formula, case, method, remark, result
2H-MoTe2 (P63/mmc) substitutionally doped with bromine to 5.4×10²⁰ cm⁻³ (2.08% of the tellurium sites), "bulk layered host, neutral dopants in periodic supercell geometry, lattice held at undoped r2SCAN+rVV10 values, site sym. m, w/o SOC", LAK on r²SCAN+rVV10 geometries, "not checked against measurements; another form is close in energy, and other methods may prefer it", "calculated mean energy of the in-gap dopant band (majority spin, VBM = 0) 0.52 eV; calculated offset from the valence band maximum to the bottom of the majority-spin in-gap dopant band 0.41 eV; calculated energy above Ev of the top of the majority-spin impurity band in the band gap 0.58 eV; in-gap impurity band filling (majority spin) 100 %; Br site-projected character of the majority-spin impurity band (IB) within the bandgap 3 %; fraction of the majority-spin in-gap impurity band localized on the nearest neighbors of Br 55 %"
"Mg-doped Si3Ge (P-4m2, 6.25% of Ge sites substituted, 7.5×10²⁰ cm⁻³)", "ordered alloy, neutral dopants in a periodic supercell, undoped r2SCAN lattice parameters, without SOC", HSE06 on r²SCAN geometries, not checked against measurements; its carriers are neither clearly free nor bound; the valence band edge is ill-defined, "calculated mean energy of the in-gap dopant band (majority spin, VBM = 0) 0.12 eV; calculated offset from the valence band maximum to the bottom of the majority-spin in-gap dopant band -0.06 eV; calculated energy above Ev of the top of the majority-spin impurity band in the band gap 0.27 eV; in-gap impurity band filling (majority spin) 52 %; Mg site-projected character of the majority-spin impurity band (IB) within the bandgap 4 %; fraction of the majority-spin in-gap impurity band localized on the nearest neighbors of Mg 25 %"
cubic ZnS (F-43m) doped with Ga on 3.12% of the Zn sites (8.0×10²⁰ cm⁻³), "periodically repeated neutral dopants, lattice constants fixed at the undoped r2SCAN values, no SOC", TASK on r²SCAN geometries, not checked against measurements, "calculated mean energy of the in-gap dopant band (majority spin, VBM = 0) 2.89 eV; calculated offset from the valence band maximum to the bottom of the majority-spin in-gap dopant band 2.73 eV; calculated energy above Ev of the top of the majority-spin impurity band in the band gap 2.93 eV; in-gap impurity band filling (majority spin) 100 %; Ga site-projected character of the majority-spin impurity band (IB) within the bandgap 41 %; fraction of the majority-spin in-gap impurity band localized on the nearest neighbors of Ga 47 %"
"Ti_Ga-substituted α-Ga2O3 (R-3c) at an Ti fraction of 1.56% on the Ga site, 6.5×10²⁰ cm⁻³", "dopants neutral and periodically arranged, cell fixed at undoped r2SCAN, Wyckoff site symmetry 1, no SOC", TASK on r²SCAN geometries, "not checked against measurements; another form is close in energy, and other methods may prefer it", "calculated mean energy of the in-gap dopant band (majority spin, VBM = 0) 4.21 eV; calculated offset from the valence band maximum to the bottom of the majority-spin in-gap dopant band 4.21 eV; calculated energy above Ev of the top of the majority-spin impurity band in the band gap 4.21 eV; in-gap impurity band filling (majority spin) 100 %; Ti site-projected character of the majority-spin impurity band (IB) within the bandgap 88 %; fraction of the majority-spin in-gap impurity band localized on the nearest neighbors of Ti 6 %"